We ran PET-OMat-S (machine-learned potential) on Sc2IrNi2Pt in No. 12 (remark: doubtful: the cell and its end members may not have kept one structure) and found that its mixing energy relative to Sc2IrNi3 and Sc2IrPt3 in the R-3m structure is -47.83 meV/atom.
When a neutral Cr-on-Hf antisite (CrHf) in Hf2WCr3 in No. 166 (24-atom simulation cell, with respect to the elemental phases) is calculated with r2SCAN+rVV10 (remark: doubtful), the defect formation energy is 1.8 eV.
When WSnS2Te2 in No. 8 is calculated with HSE12s, the calculated energy gap is 0.0 eV.
We ran hybrid DFT (HSE06) on Ta4Cu3 in No. 191 and found that its electronic density of states near the Fermi level (within about 0.4 eV) is 0.597 states/eV per atom, its Voigt–Reuss–Hill shear modulus is 87.73 GPa, its aggregate Young's modulus Y (VRH) is 228.3 GPa, its C11 is 324.9 GPa, its C12 is 142.3 GPa and its C13 is 102.8 GPa.
When the (100) surface of KLiCrO4 in I-4 (8.3 Å film) is calculated with HSE12s, the electron affinity (EA) is 3.5 eV.
When a neutral vacant Tl site (VTl) (site 2 of 2) in SrTl2SnCl6 in No. 146 (calculated in a cell of 30 atoms) is calculated with DFT (PBEsol), the total spin moment m_s of the cell is 1 μ_B and the maximum atom-resolved spin moment is 0.274 μ_B.
We ran r2SCAN+D3(BJ) on ZrIBr2 in No. 38 and found that its calculated largest energy gap near the Fermi level is 1.109 eV and its calculated ε(lowest unoccupied) − ε(highest occupied) is 0.293 eV.
We ran DFT-LDA on In2PbF4 in No. 139 and found that its CBM effective mass is 0.26 m₀.
When a neutral vacant Zr site (VZr) (site 1 of 2) in Zr4SnC2Sb in No. 187 (calculated in a cell of 32 atoms) is calculated with r2SCAN+SOC, the electronic density of states near the Fermi level (within about 0.4 eV) is 0.377 states/eV per atom.
When ThTlAuS3 in No. 63 is calculated with PBE0, the lowest photon energy hν with α ≥ 10 μm⁻¹ is 3.664 eV, the R at 589 nm is 23.96 %, the real part of the complex refractive index at 589 nm is 2.918, the extinction coefficient k at 589 nm is 0.000, the real part of the complex refractive index at 193 nm is 2.454 and the extinction coefficient k at 193 nm is 2.161.
When the (010) surface of MgCd2STe2 in No. 8 (film thickness 11.0 Å) is calculated with r2SCAN+D3(BJ)-ATM, the surface energy is 0.4 J m⁻².
When RhPtGe in No. 216 is calculated with PET-OMat-S (machine-learned potential), the Voigt–Reuss–Hill shear modulus is 65.78 GPa, the aggregate Young's modulus Y (VRH) is 175.5 GPa, the C11 is 316.2 GPa, the C12 is 105.9 GPa, the C44 is 47.58 GPa and the Poisson's ratio (Voigt–Reuss–Hill average) is 0.334.
We ran HSE12 on the (100) surface of ordered PbS0.8Se0.2 in No. 87 (film thickness 9.4 Å) and found that its electron affinity (EA) is 3.1 eV.
We ran DFT (PBEsol) on the (100) surface of Eu2CN2Cl2 in No. 12 (film thickness 9.4 Å) and found that its net magnetic moment μ is 2.0 μ_B/atom.
When Gd2Si2O7 in No. 14 is calculated with hybrid DFT (HSE06), the calculated largest energy gap near the Fermi level is 6.447 eV, the calculated ε(lowest unoccupied) − ε(highest occupied) is 6.447 eV and the maximum atom-resolved spin moment is 6.928 μ_B.
We ran DFT (PBEsol) on Ag substituting for Hg in HgZn3Se4 in P3m1 (1 in 4) (remark: doubtful: the moment doesn't fit the electron count, so bands are partly filled on this k-mesh) and found that its total spin moment m_s of the cell is 0.555 μ_B and its maximum atom-resolved spin moment is 0.085 μ_B.
We ran r2SCAN+rVV10 on Al10As8BiP in No. 81 and found that its CBM effective mass is 0.30 m₀.
We ran DFT (PBEsol) on substitutional Li on the Cu site (LiCu) (site 1 of 4) in zeta-Cu10Sn3 in No. 176 (sublattice concentration 1/20) and found that its electronic density of states near the Fermi level (within about 0.4 eV) is 0.223 states/eV per atom.
When K substituting for Ba in Ba2Mg17 in R-3m (1 in 4) is calculated with DFT (r2SCAN), the unit cell dimension a is 10.64 Å, the unit-cell edge length c is 15.53 Å, the average nearest-neighbor distance at the 19-coordinate dopant site is 3.930 Å and the ΔV/V (per-atom volumes) is 0.123 %.
When CoTeBr in No. 8 is calculated with rVV10, the calculated largest energy gap near the Fermi level is 0.576 eV and the calculated ε(lowest unoccupied) − ε(highest occupied) is 0.576 eV.
We ran SevenNet-l3i5 (machine-learned potential) on the (11-20) surface of La2Au6Al in No. 164 (film thickness 12.5 Å) and found that its surface energy is 0.7 J m⁻².
We ran BEEF-vdW on substitutional Ca on the Ni site (CaNi) in Ni2SiO4 spinel (sublattice concentration 1/16) and found that its total spin moment m_s of the cell is 30 μ_B and its maximum atom-resolved spin moment is 1.580 μ_B.
We ran DFT (r2SCAN) on a neutral vacant Ir site (VIr) (6-fold site) in Ir3Ni5Si8 in No. 8 (calculated in a cell of 32 atoms) and found that its average outward relaxation of the first-neighbor shell around the defect is -0.116 Å and its largest host-atom relaxation distance is 0.209 Å.
When a (10-10)-oriented film of PtAg5 (thickness ≈ 13 Å, indexed as {11-20} in the underlying hexagonal cell, Hg substituted for the outermost Ag) is calculated with GAM, the electronic density of states near the Fermi level (within about 0.2 eV) is 0.303 states/eV per atom.